First-principles data

GGA-PBEsol run on NbNiSn [F-43m] finished: θD from elastic constants = 367.2 K
PET-MAD-S 1.6 (machine-learned potential) run on vanadium aluminum carbide MAX phase [P6_3/mmc], -2% uniaxial strain along [11-20] finished: V/N = 11.7 Å³ per atom
GGA-PBEsol run on K2SF4Cl2 [I4/m] (remark: doubtful) finished: electron effective mass m* = 1.33 m_0
PET-MAD-S 1.6 (machine-learned potential) run on ordered InP0.25As0.25Sb0.5 [Amm2] finished: lowest Γ-point phonon frequency excluding acoustic modes (imaginary reported as negative) = 36.56 cm⁻¹
rVV10 run on HfTiSe2Te2 [P3m1] finished: single-crystal elastic constant C33 = 43.22 GPa, single-crystal elastic constant C44 = 11.86 GPa, Poisson's ratio (Hill) = 0.245
rVV10 run on PbSnSSe [C2/m] (remark: doubtful: it includes the strain energy of another functional's geometry) finished: ΔEf = -0.59 eV per atom
GGA-PBEsol run on ordered Mg0.75Cd0.25S [P-43m] finished: V/N = 23.1 Å³ per atom
r2SCAN meta-GGA run on WMoSn [I4/mmm], -1% biaxial strain in the (001) plane (remark: without LO-TO splitting) finished: highest Γ-point phonon frequency = 256 cm⁻¹
HSE06+BSE run on fergusonite yttrium niobate [C2/c] finished: exciton binding energy (lowest direct state) = 0.879 eV, lowest optically allowed excitonic transition energy = 4.853 eV, refractive index n at 589 nm with electron-hole interaction = 2.214
GAM run on ordered Na0.5K1.5S [P-4m2] (remark: without LO-TO splitting) finished: highest Γ-point phonon frequency = 191 cm⁻¹
GGA-PBEsol run on ordered Sc0.25In0.25Al0.5N [P-4m2] finished: θD from elastic constants = 558.5 K
DFT-LDA run on BaCuAs [P6_3/mmc] finished: V/N = 23.6 Å³ per atom
DFT-LDA run on YAgSe2 [C2/m], -0.5% biaxial strain in the (010) plane finished: V/N = 24.1 Å³ per atom
GGA-PBEsol run on La2Si2Te [R-3m], on the lattice of La2Ge2Te finished: phonon contribution to the basal-plane electrical resistivity at 300 K = 37.53 μΩ cm, 300 K lattice-scattering resistivity along c = 381.0 μΩ cm, electron-phonon coupling constant λ = 0.675, electronic MFP λe (T = 300 K) = 4.224 nm
WC run on V3Mo2 [R-3m], -1.5% uniaxial strain along [0001] finished: N(E) within ~0.2 eV of EF = 0.915 states/eV per atom
rVV10 run on ordered GeS0.5Se1.5 [P-1] finished: lowest Γ-point phonon frequency excluding acoustic modes (imaginary reported as negative) = 57.79 cm⁻¹